At the rev-vdW-DF2 level, the (001) surface of HfZrN2 in I41/amd (6.8 Å film) shows a surface energy γ of 1.88 J m⁻².

At the PBE+D3(BJ) level, a sheet of InSbTe3 in R3m (2 layers) shows an energy of cleavage of 0.48 J m⁻².

At the revPBE+D3 level, a freestanding sheet of ordered Cd$_{0.5}$Zn$_{0.5}$Cl$_{2}$ shows a calculated VBM–CBM gap of 4.25 eV.

According to DFT-LDA, a freestanding sheet of Sn$_{2}$Ge$_{2}$SeS$_{3}$ (remark: doubtful: it includes the strain energy of another functional's geometry) has a mixing energy relative to isostructural SnGeSe$_{2}$ and SnGeS$_{2}$ sheets of 17.58 meV per atom.

At the MACE-MPA-0+D3(BJ) (machine-learned potential) level, a freestanding sheet of BiSbSeTe$_{2}$ in Pm (2 ML) shows an energy of cleavage of 0.43 J m⁻².

At the HSEsol level, a sheet of WS2 shows a calculated VBM–CBM gap of 2.48 eV.

According to SCAN, a sheet of Bi3SbTe3Se3 has an E$_{vac}$ − E$_{VBM}$ of 5.39 eV.

At the PBE0@PBE level, a neutral vacancy on the sulfur sublattice (site 7 of 7) in W$_{3}$MoS$_{7}$Se in P3m1 (48-atom simulation cell) shows a calculated widest band gap in the vicinity of the Fermi level of 1.338 eV and a calculated highest occupied to lowest unoccupied eigenvalue gap of 1.338 eV.

At the WC level, the (100) surface of In5P3As2 in I-4m2 (8.6 Å film) shows an E$_{vac}$ − E$_{VBM}$ of 4.97 eV.

At the r²SCANh level, Ba$_{2}$SrTi$_{3}$O$_{9}$ in P3m1 (remark: doubtful: it includes the strain energy of another functional's geometry) shows a mixing energy relative to BaTiO$_{3}$ and SrTiO$_{3}$ in the R3m structure of 7.698 meV per atom.

At the r²SCAN+rVV10 level, a freestanding sheet of ZrSnS$_{4}$ in C2/m (3 ML) shows an E$_{vac}$ − E$_{VBM}$ of 6.87 eV.

At the GGA-PBE level, a FeCo$_{2}$Pd(110) slab in P4mm (3.7 Å thick film) shows an average nearest-neighbor distance of 2.390 Å, a slab thickness between the outermost nuclei of 1.972 Å and a minimum atomic pair distance r$_{min}$ of 2.311 Å.

According to GGA-PBEsol, the (100) surface of Zn5S3Se2 in C2 (8.6 Å film) has an E$_{vac}$ − E$_{VBM}$ of 5.71 eV.

According to PW91, Ti substituting for V in ScVSi2S2 in P4mm (1 in 4) (remark: doubtful: it includes the strain energy of another functional's geometry) has an energy of substitution of -1.43 eV.

At the HSE06 hybrid DFT level, AlIn$_{2}$Ga$_{3}$Sb$_{6}$ in P31m (remark: doubtful: it includes the strain energy of another functional's geometry) shows a mixing energy relative to InGaSb$_{2}$ and AlGaSb$_{2}$ in the P3m1 structure of -2.388 meV per atom.

According to PBE+D3, an orthorhombic barium iodide(001) slab in Pnma (21.1 Å thick film) has an E$_{vac}$ − E$_{VBM}$ of 5.29 eV.